Simulation summary

N_{O}-Ca_{Hf} in monoclinic HfO₂ (P2₁/c, No. 14) (charge -2, spin 1/2, on the O site with 4 Hf at a mean 2.20 Å, about C1 symmetry, nucleus: O with 4 Hf at 2.11 to 2.30 Å, 2.6 Å from the atom with the most spin) was studied in PBEsol on HSE06 geometries (remark: the sign means little, as η is near 1), where its e²qQ/h for ¹⁷O equals -0.77 MHz.

gaseous BCl2(iPr-amd)⁺ (doublet, cation of: dichloro(N,N'-diisopropylacetamidinato)borane) was studied in ωB97X-D3(BJ), where its Hirshfeld charge q(B) equals 0.14 e, its q_Hirshfeld per Cl atom equals -0.07 e, its Hirshfeld q of the N,N'-iPr2-acetamidinate ligand equals 1.01 e, its Hirshfeld Nα − Nβ for the B atom equals 0.02, its Hirshfeld spin population on each Cl atom equals 0.02 and its Hirshfeld spin population on the N,N'-diisopropylacetamidinato ligand equals 0.94.